Q: What does HSE06 give for gold in an interstitial position (Au<sub>i</sub>) in diamond cubic Si (charge 0, spin 1/2, about Td symmetry, nucleus: Au with 10 Si at 2.49 to 2.79 Å, part of the defect and with the most spin) (remark: transition-metal guests' couplings missed their lab check; this charge is never the stable one; probably depends on the cell's size)?
A: The principal component of the ¹⁹⁷Au HFC tensor with the smallest absolute value is 810 MHz, the A(¹⁹⁷Au) principal value (second largest in magnitude) is 810 MHz, the largest-magnitude ¹⁹⁷Au hyperfine A-tensor eigenvalue is 810 MHz and the core-polarization part of the isotropic ¹⁹⁷Au hyperfine coupling is 4.16 MHz.